Computed values

GGA-PBEsol run on MgLaPdSi2 (I-4m2) finished: calculated Eg = 0.0 eV
EAM (force field) run on Ta6Co7 (R-3m) finished: mean atomic volume = 14 Å^3/atom
MS-PBEl run on MoSi3C4 (Cm) finished: electronic DOS in a window of about ±0.2 eV centered on the Fermi energy = 0.284 states/eV per atom
GGA-PBEsol run on V3C2(0001) slab (R-3c), t_film = 6.8 Å finished: WF = 5.2 eV
HSE run on CsFeI2Br (C2/m) finished: net magnetic moment μ = 0.8 Bohr magnetons per atom
GGA-PBEsol run on zinc silicon phosphide (C2) finished: electron effective mass = 0.36 m_0; vs experiment: ZnSiP2 (I-42d): electron mass 0.4 m_e (single crystal)
rMS-RPBEl run on BaVO2H (P4/mmm), neutral Vac_{Ba} center, periodic cell with 30 atoms finished: electronic DOS in a window of about ±0.4 eV centered on the Fermi energy = 0.305 states/eV per atom, spin polarisation of the electronic states near the Fermi level = 99.77 %, net spin magnetization integrated over the cell = 10 Bohr magnetons, highest spin magnetic moment among all atomic sites = 1.660 Bohr magnetons
vdW-DF3-opt2 run on Ta2NbRu2Cu, (110)-oriented film, approximately 8 Å thick, with Ir on the outermost Ru sites finished: electronic DOS in a window of about ±0.2 eV centered on the Fermi energy = 0.763 states/eV per atom
TM run on ScAg2O4 (I41/a) finished: electronic DOS in a window of about ±0.4 eV centered on the Fermi energy = 0.508 states/eV per atom
HSE run on Ag2PdO2 (C2/m), (110) surface, 11.3 Å film finished: CBM depth below vacuum = 4.9 eV
r²SCAN run on Au5Ag2In6Sb2 (P1), neutral In_{Sb} center (4-fold site), pure-element reservoirs, 30-atom supercell (remark: doubtful: it includes the strain energy of another functional's geometry) finished: ΔEf = -0.6 eV
HSE run on K2SCl4Br2 (I4/m), (101) surface, 17.0 Å film finished: calculated Eg = 2.7 eV